Calculated properties

At the PBEsol on r2SCAN geometries level, Cd solute in titanium(IV) carbide (space group Fm-3m, cubic) (rich limits set by the pure elements or spontaneous vacancies, ignoring other compounds) (remark: the same calculation in r2SCAN missed its lab check; this route is in doubt) shows an equilibrium activation energy of diffusion by Ti vacancies, from its most stable site (Ti-rich) of 8.75 eV and an equilibrium activation energy of diffusion by Ti vacancies, from its most stable site (C-rich) of 6.74 eV.
At the RPBE on r2SCAN geometries level, Re solute in RuTi (space group Pm-3m, cubic) (rich limits set by the pure elements or spontaneous vacancies, ignoring other compounds) (remark: the same calculation in r2SCAN missed its lab check; may not be converged with the cell's size; this route is in doubt) shows an equilibrium activation energy of diffusion by Ti vacancies, from its most stable site (Ru-rich) of 5.43 eV and an equilibrium activation energy of diffusion by Ti vacancies, from its most stable site (Ti-rich) of 9.87 eV.
According to PBEsol on r2SCAN geometries, Cd solute in pentatitanium trisilicide (space group P6_3/mcm, hexagonal) (rich limits set by the pure elements or spontaneous vacancies, ignoring other compounds) (remark: the same calculation in r2SCAN missed its lab check; this route is in doubt) has an equilibrium activation energy of diffusion by Ti vacancies, from its most stable site (Ti-rich) of 6.57 eV and an equilibrium activation energy of diffusion by Ti vacancies, from its most stable site (Si-rich) of 4.14 eV.
At the PBEsol on r2SCAN geometries level, Ag solute in titanium disilicide (space group Cmcm, orthorhombic) (rich limits set by the pure elements or spontaneous vacancies, ignoring other compounds) (remark: the same calculation in r2SCAN missed its lab check; this route is in doubt) shows an equilibrium activation energy of diffusion by Ti vacancies, from its most stable site (Ti-rich) of 11.58 eV and an equilibrium activation energy of diffusion by Ti vacancies, from its most stable site (Si-rich) of 6.54 eV.
According to PBEsol on r2SCAN geometries, dissolved Mn in TiSi (space group Pnma) (rich limits set by the pure elements or spontaneous vacancies, ignoring other compounds) (remark: the same calculation in r2SCAN missed its lab check) has an equilibrium activation energy of diffusion by Ti vacancies, from its most stable site (Ti-rich) of 7.83 eV and an equilibrium activation energy of diffusion by Ti vacancies, from its most stable site (Si-rich) of 4.67 eV.
According to optB86b-vdW on r2SCAN geometries, K solute in titanium diboride (space group P6/mmm, hexagonal) (rich limits set by the pure elements or spontaneous vacancies, ignoring other compounds) (remark: the same calculation in r2SCAN missed its lab check; may not be converged with the cell's size; this route is in doubt) has an equilibrium activation energy of diffusion by Ti vacancies, from its most stable site (Ti-rich) of 10.54 eV and an equilibrium activation energy of diffusion by Ti vacancies, from its most stable site (B-rich) of 7.25 eV.